First-principles data

1. t-KNbO₃(001) (space group P4mm) between VN(001) electrodes in short circuit, 17 cation planes thick, ending in NbO2, rock-salt VN strained to fit the film, abrupt single-domain model, at the interface that the polarization points toward: r²SCAN+rVV10 (remark: not checked against measurements) areal density of contacts from the film's Nb to the electrode's V 25.4 per nm², shortest length of contacts from the film's Nb to the electrode's V 2.83 Å, mean length of contacts from the film's Nb to the electrode's V 2.83 Å